Calculated properties

GGA-PBEsol gives the (110) facet of tantalum tungsten carbide (Ta2WC2) (I4/mmm) a surface energy of 2.04 J/m².

r²SCAN+U predicts that the (11-26) facet of magnesium titanium vanadium oxide (MgTi3V9O16) (R-3m) has a surface energy of 1.65 J/m².

r²SCAN gives the (103) facet of silver gold selenide (AgAuSe2) (P42/mmc) a surface energy of 0.33 J/m².

r²SCAN predicts that the (312) facet of manganese aluminum germanide (Mn2AlGe) (I4/mmm) has a surface energy of 1.31 J/m².

r²SCAN predicts that the (10-10) surface of BaReO3 (P63/mmc) has a surface energy of 1.27 J/m².

GGA-PBEsol predicts that the (141) surface of Li2FeN2 (Ibam) has a surface energy of 0.87 J/m².

GGA-PBEsol gives the (0001) facet of Hf4VC3As2 (P-3m1) a surface energy of 1.98 J/m².

r²SCAN predicts that the (10-13) facet of titanium molybdenum nitride (TiMoN2) (P63/mmc) has a surface energy of 1.17 J/m².

r²SCAN predicts that the (100) facet of CaSmAlTiO6 (Pc) has a surface energy of 1.57 J/m².

r²SCAN predicts that the (010) facet of Cs3SiSe3 (C2/m) has a surface energy of 0.23 J/m².

r²SCAN gives the (113) facet of iron cobalt gallium silicide (Fe2Co4GaSi) (P4/mmm) a surface energy of 2.56 J/m².

r²SCAN gives the (102) surface of TiTaOs8 (Pm) a surface energy of 2.96 J/m².